First-principles data

MoTi (#65), uniaxial strain ε = +1% along [001] / LDA / longest distance from Ti to its first shell of neighbours 3.122 Å / mean transverse strain -0.372 %
ordered Zn0.5Hg0.5Te (#160), (0001) plane strained biaxially by +2% / Stillinger-Weber (force field) / energy relative to the unstrained cell 6.459 meV/atom / mean in-plane stress, positive in tension 1.658 GPa